DFT results

B2 W0.5Mo0.5
functional: LDA
remark: doubtful: it includes the strain energy of another functional's geometry
formation energy per atom: 0.01 eV/atom

K2TaSbO6 [No. 123]
functional: PBEsol
formation energy per atom: -2.20 eV/atom

PbHfO3 [No. 99]
functional: AM05
remark: doubtful: it includes the strain energy of another functional's geometry
formation energy per atom: -2.52 eV/atom

Mo2Ni3Ag3 [No. 6]
functional: revTPSS
remark: doubtful: it includes the strain energy of another functional's geometry
formation energy per atom: 0.40 eV/atom

BaCo2B2O6 [No. 140]
functional: PBE+U
formation energy per atom: -2.38 eV/atom

PbGeSSe [No. 6]
functional: LDA
remark: doubtful: it includes the strain energy of another functional's geometry
formation energy per atom: -0.36 eV/atom

FeNbO4 [No. 65]
functional: r2SCAN
remark: doubtful: it includes the strain energy of another functional's geometry
formation energy per atom: -2.35 eV/atom

zinc-blende Si0.5Ge0.5 [No. 216]
functional: optB88-vdW
remark: doubtful: it includes the strain energy of another functional's geometry
formation energy per atom: 0.05 eV/atom

BaZrS3 [No. 194]
functional: PET-MAD-S 1.6 (machine-learned potential)
formation energy per atom: -2.11 eV/atom

TiNbO4 [No. 65]
functional: LDA
remark: doubtful: it includes the strain energy of another functional's geometry
formation energy per atom: -3.12 eV/atom

HfSi3O8 [No. 42]
functional: PBE
remark: doubtful: it includes the strain energy of another functional's geometry
formation energy per atom: -2.86 eV/atom

KTe2O6 [Fd-3m]
functional: PBE
formation energy per atom: -1.11 eV/atom

TiPtSe4 [P-3m1]
functional: rev-vdW-DF2
remark: doubtful: it includes the strain energy of another functional's geometry
formation energy per atom: -0.74 eV/atom

Ga7N6As [No. 160]
functional: LDA
formation energy per atom: -0.57 eV/atom

BaGe2O5 [P-1]
functional: PBEsol
formation energy per atom: -2.12 eV/atom

YSc2Al2N5 [No. 160]
functional: rSCAN
remark: doubtful: it includes the strain energy of another functional's geometry
formation energy per atom: -1.74 eV/atom

InGe [No. 194]
functional: vdW-DF-cx
remark: doubtful: it includes the strain energy of another functional's geometry
formation energy per atom: 0.22 eV/atom

Ca2BiTaO6 [No. 123]
functional: LAK
remark: doubtful: it includes the strain energy of another functional's geometry
formation energy per atom: -2.37 eV/atom

hexagonal Laves phase TaCr2
functional: PET-OMat-S (machine-learned potential)
formation energy per atom: -0.12 eV/atom
experiment: TaCr2 (phase not stated): formation enthalpy -6.45 kcal/mol, or -0.0932 eV/atom (298 K)

PrMn4Co8 [No. 139]
functional: PBE
formation energy per atom: 0.06 eV/atom

GaSb [No. 221]
functional: PET-MAD-S 1.6 (machine-learned potential)
formation energy per atom: 0.28 eV/atom
experiment: GaSb (F-43m): formation enthalpy -43.9 kJ/mol (298 K)

InAlS3 [R-3c]
functional: PBEsol
formation energy per atom: -0.74 eV/atom

InGaSb2 [P3m1]
functional: PBE+D3
remark: doubtful: it includes the strain energy of another functional's geometry
formation energy per atom: -0.11 eV/atom

SnPd4Te5Se5 [P3m1]
functional: vdW-DF-cx
formation energy per atom: -0.23 eV/atom